compound; case; method; remark; result
pair of neutral C and Se atoms in vacuum; state: lowest found, energy reference: free atoms; scalar-relativistic ωB97M-V; not checked against measurements; "interatomic potential at 0.4 Å 844.2 eV; interatomic potential at 0.45 Å 603.4 eV; interatomic potential at 0.5 Å 441.1 eV; interatomic potential at 0.6 Å 251.1 eV; interatomic potential at 0.7 Å 152.6 eV; interatomic potential at 0.8 Å 94.40 eV"
pair of neutral Cl and V atoms in vacuum; state: lowest found, energy reference: free atoms; scalar-relativistic CCSD(T); not checked against measurements; "interatomic potential at 0.6 Å 495.3 eV; interatomic potential at 0.7 Å 304.9 eV; interatomic potential at 0.8 Å 183.3 eV; interatomic potential at 0.9 Å 111.0 eV; interatomic potential at 1 Å 69.82 eV; interatomic potential at 1.1 Å 46.22 eV"
pair of neutral Ne and Sn atoms in vacuum; state: lowest found, energy reference: free atoms; scalar-relativistic ωB97M-V; not checked against measurements; "interatomic potential at 1.8 Å 2.678 eV; interatomic potential at 2 Å 1.215 eV; interatomic potential at 2.2 Å 0.545 eV; interatomic potential at 2.4 Å 0.232 eV; interatomic potential at 2.6 Å 0.086 eV; interatomic potential at 2.8 Å 0.021 eV"
an isolated pair of neutral N and Na atoms; lowest electronic state found, relative to the separate atoms; scalar-relativistic Hartree-Fock; not checked against measurements; "interatomic potential at 0.7 Å 75.29 eV; interatomic potential at 0.8 Å 48.04 eV; interatomic potential at 0.9 Å 32.28 eV; interatomic potential at 1 Å 22.78 eV; interatomic potential at 1.1 Å 16.58 eV; interatomic potential at 1.2 Å 12.27 eV"
an isolated pair of neutral Ti atoms; lowest electronic state found, relative to the separate atoms; scalar-relativistic MP2; not checked against measurements; "interatomic potential at 0.25 Å 5775.3 eV; interatomic potential at 0.3 Å 3765.5 eV; interatomic potential at 0.35 Å 2532.1 eV; interatomic potential at 0.4 Å 1759.6 eV; interatomic potential at 0.45 Å 1267.4 eV; interatomic potential at 0.5 Å 942.6 eV"
an isolated pair of neutral Sc and Se atoms; lowest electronic state found, relative to the separate atoms; scalar-relativistic r2SCAN; not checked against measurements; "interatomic potential at 0.6 Å 702.8 eV; interatomic potential at 0.7 Å 429.5 eV; interatomic potential at 0.8 Å 275.6 eV; interatomic potential at 0.9 Å 179.1 eV; interatomic potential at 1 Å 115.4 eV; interatomic potential at 1.1 Å 74.29 eV"
pair of neutral F and K atoms in vacuum; state: lowest found, energy reference: free atoms; scalar-relativistic PBE0; not checked against measurements; "interatomic potential at 0.9 Å 50.08 eV; interatomic potential at 1 Å 31.26 eV; interatomic potential at 1.1 Å 20.08 eV; interatomic potential at 1.2 Å 12.75 eV; interatomic potential at 1.3 Å 7.394 eV; interatomic potential at 1.4 Å 3.352 eV"
pair of neutral Ti and Se atoms in vacuum; state: lowest found, energy reference: free atoms; scalar-relativistic Hartree-Fock; not checked against measurements; "interatomic potential at 0.6 Å 718.7 eV; interatomic potential at 0.7 Å 440.9 eV; interatomic potential at 0.8 Å 284.3 eV; interatomic potential at 0.9 Å 185.3 eV; interatomic potential at 1 Å 119.4 eV; interatomic potential at 1.1 Å 77.69 eV"
pair of neutral Fe and Ag atoms in vacuum; state: lowest found, energy reference: free atoms; scalar-relativistic PBE0; not checked against measurements; "interatomic potential at 1.3 Å 35.02 eV; interatomic potential at 1.4 Å 23.09 eV; interatomic potential at 1.5 Å 14.63 eV; interatomic potential at 1.6 Å 9.101 eV; interatomic potential at 1.8 Å 3.147 eV; interatomic potential at 2 Å 0.564 eV"
an isolated pair of neutral Sc and Pt atoms; lowest electronic state found, relative to the separate atoms; scalar-relativistic ωB97M-V; not checked against measurements; "interatomic potential at 0.3 Å 9250.7 eV; interatomic potential at 0.35 Å 6199.9 eV; interatomic potential at 0.4 Å 4257.1 eV; interatomic potential at 0.45 Å 2994.6 eV; interatomic potential at 0.5 Å 2163.2 eV; interatomic potential at 0.6 Å 1202.3 eV"
pair of neutral C and Hf atoms in vacuum; state: lowest found, energy reference: free atoms; scalar-relativistic r2SCAN; not checked against measurements; "interatomic potential at 0.5 Å 656.0 eV; interatomic potential at 0.6 Å 364.8 eV; interatomic potential at 0.7 Å 208.5 eV"
pair of neutral I and Tl atoms in vacuum; state: lowest found, energy reference: free atoms; scalar-relativistic LDA; "not checked against measurements; lacks spin-orbit coupling, which matters here"; "interatomic potential at 2 Å 2.338 eV; interatomic potential at 2.2 Å -1.551 eV; interatomic potential at 2.4 Å -3.339 eV"
an isolated pair of neutral Cu and W atoms; lowest electronic state found, relative to the separate atoms; scalar-relativistic MP2; not checked against measurements; "interatomic potential at 0.35 Å 7598.4 eV; interatomic potential at 0.7 Å 737.2 eV; interatomic potential at 0.8 Å 413.1 eV; interatomic potential at 0.9 Å 241.6 eV"
an isolated pair of neutral P and Sn atoms; lowest electronic state found, relative to the separate atoms; scalar-relativistic MP2; not checked against measurements; "interatomic potential at 0.6 Å 817.8 eV; interatomic potential at 0.7 Å 498.1 eV; interatomic potential at 0.8 Å 299.8 eV; interatomic potential at 0.9 Å 184.2 eV; interatomic potential at 1 Å 116.9 eV; interatomic potential at 1.1 Å 76.26 eV"
pair of neutral Mg and W atoms in vacuum; state: lowest found, energy reference: free atoms; scalar-relativistic PBE0; "not checked against measurements; lacks spin-orbit coupling, which matters here"; "interatomic potential at 1.5 Å 15.31 eV; interatomic potential at 1.6 Å 11.15 eV; interatomic potential at 1.8 Å 5.590 eV; interatomic potential at 2 Å 2.345 eV; interatomic potential at 2.2 Å 0.601 eV; interatomic potential at 2.4 Å -0.265 eV"
pair of neutral Sc and Cs atoms in vacuum; state: lowest found, energy reference: free atoms; scalar-relativistic r2SCAN; not checked against measurements; "interatomic potential at 2 Å 5.322 eV; interatomic potential at 2.2 Å 2.435 eV; interatomic potential at 2.4 Å 0.999 eV; interatomic potential at 2.6 Å 0.262 eV; interatomic potential at 2.8 Å -0.149 eV; interatomic potential at 3 Å -0.386 eV"